According to mTASK, a Li3SbNi2O6(010) slab (C2/m) (8.9 Å thick) has a largest local magnetic moment (spin contribution) of 1.699 μ_B.

At the GGA-PBEsol level, a ZrMg(110) slab (P4/nmm) (10.8 Å thick) shows a calculated bandgap of 0.00 eV.

At the WC level, the point defect Cr_Fe (site 1 of 3) in Ni2PdPt3Fe6 (P4/mmm) (doped with 16.7% chromium) shows a DOS within ~0.4 eV of E_F of 0.904 states/eV per atom, a spin polarisation near the Fermi level of -27.13 %, a total spin magnetic moment of the cell of 16.27 μ_B and a largest local magnetic moment (spin contribution) of 2.827 μ_B.

According to PET-OMat-S (machine-learned potential), NiPtAl (Pnma) has an average volume per atom of 13.3 Å³ per atom.

According to GGA-PBEsol, the point defect Mn_Pd in B20 AlPd (sublattice concentration 1/32) has a DOS within ~0.4 eV of E_F of 0.261 states/eV per atom, a spin polarisation near the Fermi level of -14.90 %, a total spin magnetic moment of the cell of 3.377 μ_B and a largest local magnetic moment (spin contribution) of 3.125 μ_B.

At the HSE06 level, As substituting for Te in HgZnSTe (P63mc) (1 in 8) shows a calculated maximum gap around the Fermi energy of 0.506 eV and a calculated occupied-unoccupied gap of 0.000 eV.

According to PBEsol+DMFT, the point defect In_Sn in hexagonal SnMn3 (P63/mmc) (sublattice concentration 1/6) (remark: doubtful: the result may owe much to the strain of another method's geometry) has a maximum long-time d-shell magnetic moment in the paramagnetic phase of 3.338 μ_B and a highest instantaneous on-site magnetic moment of the d electrons of 3.535 μ_B.

At the r²SCAN level, an InAg3Mg2(11-20) slab (P-3m1) (4.7 Å thick) shows a surface energy σ of 0.79 J/m^2.